First-principles data

compound & symmetry & system & method & remark & result \\
\hline
Rb₂KRhCl₆ & P3̄m1, trigonal & (101̄0)-oriented surface, 12.1 Å film & r2SCAN & - & ionisation energy 5.52 eV \\
Ti4GaN2 & Cmcm & - & r2SCAN & - & cell length a 3.112 Å; length of lattice vector b 10.34 Å; lattice parameter c 10.75 Å \\
barium orthothiosilicate & P2₁/m, monoclinic & neutral V_S defect (site 1 of 3), 28-atom cell & HSE06 & - & theoretical largest energy gap near the Fermi level 2.879 eV; theoretical electronic gap between occupied and empty levels 2.879 eV \\
SrRhGe₃ & I4mm, tetragonal & (100)-oriented surface, 4.4 Å film & r²SCAN+SOC & - & vacuum work function 3.87 eV \\
MnGeTe₃ & R3̄, rhombohedral & sheet, 1 layer & HSE06 & doubtful: it includes the strain energy of another functional's geometry & enthalpy of formation -0.27 eV/atom \\
CaLa₄Zn₅ & P4/mmm, tetragonal & (110)-oriented surface, 7.8 Å film & HSE06 & - & density of states within about 0.2 eV of the Fermi energy 0.676 states/eV per atom \\
B-type Sc2O3 & C2/m & Cr substituting for Sc (site 3 of 3), 1 in 12 & TASK & - & total magnetization of the cell 3 μB; max. atomic spin moment m_s 3.035 μB \\
Au₄Ga₃Sn₃ & P3m1, trigonal & - & rVV10 & doubtful & density of states within about 0.4 eV of the Fermi energy 0.363 states/eV per atom \\
TiNbV & P4/nmm, tetragonal & neutral Vac_Nb defect, 24-atom cell & r²SCAN+D3(BJ)-ATM & - & density of states within about 0.4 eV of the Fermi energy 1.370 states/eV per atom \\
La₂Ir₂Pt₂P₃ & I4̄m2, tetragonal & - & PET-MAD-S 1.6 (machine-learned potential) & without LO-TO splitting & top zone-centre optical mode 374 cm⁻¹ \\
Nb2BAs & P63/mmc & - & HSE06 & - & density of states within about 0.2 eV of the Fermi energy 0.233 states/eV per atom \\
MgPd₄Sb & C2/m, monoclinic & - & PBEsol & - & cell length a 4.591 Å; length of lattice vector b 9.048 Å; lattice parameter c 4.620 Å \\
VNi14Ge & P4/mmm & - & r2SCAN & doubtful & density of states within about 0.4 eV of the Fermi energy 1.004 states/eV per atom; spin polarization around the Fermi energy -62.52 %; max. atomic spin moment m_s 0.916 μB \\
Ge₃SeTe₂ & P3m1, trigonal & (112̄0)-oriented surface, 4.1 Å film & HSE06 & doubtful: it includes the strain energy of another functional's geometry & surface formation energy 0.18 J/m^2 \\
Ni₅Al₃ & Cmmm, orthorhombic & - & LDA & - & theoretical energy band gap 0.00 eV \\
YSc₃Cu₄ & P4/mmm, tetragonal & - & r2SCAN & - & density of states within about 0.4 eV of the Fermi energy 0.692 states/eV per atom \\